Calculated properties

HSE run on MoVSi (Pnma) finished: average DOS within approximately ±0.4 eV of the Fermi level = 0.479 states/eV per atom
PET-OMat-S (machine-learned potential) run on ordered HgGaS1.5Te0.5 (Pm) finished: mean atomic volume = 27.1 Å^3/atom
revTPSS run on La2CdS4 (Fd-3m) finished: hole eff. mass (directional harmonic avg.) = 0.785 m0
r²SCAN run on Ni3Bi (I4/mmm) (remark: without LO-TO splitting) finished: maximum zone-center phonon frequency (no LO-TO splitting) = 216 cm^-1
r²SCAN+D3(BJ) run on GeF4 (C2/c) finished: electron band mass = 0.71 m0
LDA run on Ir7Sn (Fm-3m) finished: average DOS within approximately ±0.2 eV of the Fermi level = 0.799 states/eV per atom
GLLB-SC run on C16H11IO (P1), at 2 GPa finished: theoretical VBM–CBM gap = 2.74 eV
MACE-MPA-0 (machine-learned potential) run on CaMgCu2Sb2 (P-3m1) finished: min. optical phonon freq. at Γ (imag. as negative) = 52.30 cm^-1
r²SCAN run on CoPd4 (I4/m), spins alternating (101) planes (remark: doubtful: it includes the strain energy of another functional's geometry) finished: relative energy (reference: run with ferromagnetic initial moments) = 349.1 meV per Co atom
PET-OMAD-S (machine-learned potential) run on Zr5NbSi4 (P4/m) finished: isotropic shear modulus μ (Hill approximation) = 76.43 GPa, Hill-averaged Young's modulus = 191.4 GPa, elastic stiffness coefficient c11 = 237.8 GPa, elastic stiffness coefficient c12 = 79.22 GPa, elastic stiffness coefficient c13 = 88.51 GPa, elastic stiffness coefficient c33 = 179.3 GPa
vdW-DF2 run on MgCdPbHgSe4 (I-4), at 4.5 GPa finished: mean atomic volume = 30.8 Å^3/atom
r²SCAN run on Fe4CoSn2 (R-3m), at 6 GPa finished: magnetization M = 1.64 Bohr magnetons per atom